First-principles data

- AgSrSbSe3 (space group No. 11): PET-OMat-S+D3(BJ) (machine-learned potential) elastic Debye temperature 201.8 K
- Ag2SbTe2Se (space group No. 36): PBEsol elastic Debye temperature 87.97 K
- Hf2AsP (space group R-3m): PBEsol elastic Debye temperature 338.6 K
- AuPdPtTi (space group No. 119): PBEsol elastic Debye temperature 326.5 K
- Zn3HgCdTe5 (space group No. 160): PBEsol elastic Debye temperature 184.8 K
- CuSc2Se (space group No. 63): PBEsol elastic Debye temperature 356.2 K
- TiZrSrBaO6 (space group No. 216): SevenNet-0+D3(BJ) (machine-learned potential) elastic Debye temperature 549.0 K
- CaLa2Au6 (space group P6/mmm): PBEsol elastic Debye temperature 128.2 K
- Ni3Fe3Cu2 (space group Cmmm): EAM (force field) elastic Debye temperature 375.0 K
- In8HgCdSb8Se2 (space group No. 8): PET-OMat-S (machine-learned potential) elastic Debye temperature 174.8 K
- Zn2Au2Ti (space group No. 63): PBEsol elastic Debye temperature 234.6 K
- GaHf4Si (space group No. 97): HSE06 elastic Debye temperature 354.3 K
- SnSi2GeSe8 (space group No. 5): HSE06 elastic Debye temperature 185.6 K
- TiVO4 (space group P21/m): PBEsol elastic Debye temperature 411.2 K
- ZnPdLiNaO4 (space group No. 10): PBEsol elastic Debye temperature 428.3 K
- Sn2Ge3C (space group No. 8): PBEsol elastic Debye temperature 306.6 K
- Ag3NiCo4 (space group No. 65): EAM (force field) elastic Debye temperature 310.8 K
- Ni4Co5Mn (space group No. 47): MEAM (force field) elastic Debye temperature 468.0 K
- Co4Pd4PtNi4 (space group I4/m): EAM (force field) elastic Debye temperature 312.0 K
- InV5B2 (space group No. 71): r²SCAN elastic Debye temperature 489.2 K
- Mg6STe5 (space group No. 12): PBEsol elastic Debye temperature 312.0 K
- Cs3RbAu4O4 (space group Imm2): r²SCAN elastic Debye temperature 138.7 K
- BeSr3N2O (space group No. 123): PBEsol elastic Debye temperature 371.0 K
- AlGaP2Te4Se4 (space group P1): HSE06 elastic Debye temperature 169.1 K
- Cu4Mg4ScCa (space group No. 2): MACE-MPA-0 (machine-learned potential) elastic Debye temperature 262.0 K
- Mg4La2AuAg (space group Amm2): PBEsol elastic Debye temperature 242.0 K
- NaLiBe2P2 (space group P-3m1): PBEsol elastic Debye temperature 612.8 K
- AuNb4 (space group No. 12): PBEsol elastic Debye temperature 300.7 K
- Sc3Y5As2P6 (space group No. 166): PET-OMAD-S (machine-learned potential) elastic Debye temperature 420.8 K
- K2Al2SeSTe2 (space group C2): PET-OMAD-S (machine-learned potential) elastic Debye temperature 193.1 K
- ScCuB (space group Cmcm): PBEsol elastic Debye temperature 595.9 K
- NbLu3O7 (space group No. 63): SevenNet-0 (machine-learned potential) elastic Debye temperature 346.5 K